DFT results

Formula	Case	Theory	Remark	Result
SiF<sub>3</sub>CH<sub>3</sub>/C54-TiSi<sub>2</sub>(131) (Si/Ti-terminated, axis convention a < b < c)	-	r2SCAN+rVV10//rev-vdW-DF2	the same calculation in rev-vdW-DF2 missed its lab check	adsorption energy ΔE<sub>ads</sub> (exothermic negative) -0.90 eV; formation energy referenced to gas-phase CH<sub>4</sub>, SiH<sub>4</sub>, HF and H<sub>2</sub> -5.02 eV
SiH<sub>3</sub>(NiPr<sub>2</sub>) on the clean wurtzite ZnO(10-10) surface	molecularly adsorbed at 0.75 per nm²	HSE06-D3//r2SCAN+rVV10	not checked against measurements; at best metastable, as a reacted form is lower in r2SCAN+rVV10	adsorbate binding energy E<sub>b</sub> (more negative = stronger binding) -1.45 eV
atomic I adsorbed on Ru(0001) precovered with 4.9 C2H5 per nm²	1.02 nm² cell	rev-vdW-DF2	this method missed its lab check on clean surfaces; the layer has a lower arrangement that the search missed; the search may have missed a lower arrangement of the layer	adsorption energy ΔE<sub>ads</sub> (exothermic negative) -3.41 eV; change in E<sub>ads</sub> with respect to the pristine surface (positive = less strongly bound) 0.29 eV
BCl<sub>3</sub> on unpassivated GaP(110)	molecularly adsorbed at 0.80 per nm²	HSE06-D3//r2SCAN+rVV10	the same calculation in r2SCAN+rVV10 missed its lab check	adsorbate binding energy E<sub>b</sub> (more negative = stronger binding) -1.62 eV